[r2SCAN meta-GGA] Zr3SnO8 (I-42m): mean high-frequency relative permittivity = 4.936, zero-frequency electronic refractive index (directional average) = 2.222, birefringence (n_e − n_o) = -0.106
[r2SCAN meta-GGA] tetragonal Ca4AsSe2Cl (I4/mmm, #139): mean high-frequency relative permittivity = 5.337, zero-frequency electronic refractive index (directional average) = 2.310
[DFT (PBEsol)] tetragonal NaLiMgTe2 (I-4m2, #119): mean high-frequency relative permittivity = 5.775, zero-frequency electronic refractive index (directional average) = 2.403
[r2SCAN meta-GGA] BeCd3S2Te2 (Cm) (remark: doubtful): mean high-frequency relative permittivity = 6.689, zero-frequency electronic refractive index (directional average) = 2.586
[r2SCAN meta-GGA] MgO (P42/mnm): mean high-frequency relative permittivity = 2.760, zero-frequency electronic refractive index (directional average) = 1.661, birefringence (n_e − n_o) = -0.014 [experiment: MgO (Fm-3m): refractive index = 1.736 (visible spectrum); MgO (NaCl type, Fm-3m): electronic permittivity = 2.95 (infrared reflectivity oscillator fit)]
[DFT (PBEsol)] tetragonal CsMgAs (P4/nmm, #129) (remark: doubtful): mean high-frequency relative permittivity = 7.377, orientation-averaged phonon thermal conductivity at 300 K = 2.250 W m⁻¹ K⁻¹, basal-plane (⊥ c) lattice thermal conductivity at T = 300 K = 3.016 W m⁻¹ K⁻¹, mean phonon thermal conductivity κ_ph at 300 K, excluding phonon-isotope scattering = 2.285 W m⁻¹ K⁻¹, zero-frequency electronic refractive index (directional average) = 2.716
[GAM] monoclinic HfSe2I2 (C2/m, #12) (remark: doubtful): mean high-frequency relative permittivity = 6.189, zero-frequency electronic refractive index (directional average) = 2.488
[DFT (PBEsol)] cubic MgTiRhIn (F-43m, #216) (remark: doubtful): mean high-frequency relative permittivity = 24.96, zero-frequency electronic refractive index (directional average) = 4.996